First-principles data

Within HSEsol, rhombohedral perovskite rubidium germanium iodide (-3% equibiaxial strain in (10$\bar{1}$0)) is found to have a computed lowest direct band-gap energy E$_{dir}$ of 0.244 eV.
antiperovskite Sc3InN in Pm-3m (+0.5% biaxial strain in the (001) plane) was studied in PBEsol, where its electronic DOS in a window of about ±0.2 eV centered on the Fermi energy equals 0.467 states/eV per atom, its strain-induced change in total energy equals 0.636 meV atom⁻¹ and its average in-plane normal stress (+ tensile, − compressive) equals 1.283 GPa.